Formula; Symmetry; Method; Volume per atom [Å^3/atom]
ScInO3; C2/m; CHGNet 0.3.0+D3(BJ) (machine-learned potential); 12.8